## Mo<sub>3</sub>Si (space group Pm-3n), 0.2 at% Si above stoichiometry
r2SCAN + dilute-defect thermodynamics results
remark: this method missed its lab check on diffusion in compounds; a lower path may exist; the path's top is no true saddle, so the barrier is a little low
Q<sub>eff</sub> (300 °C, Si interstitial, formation + migration): 5.56 eV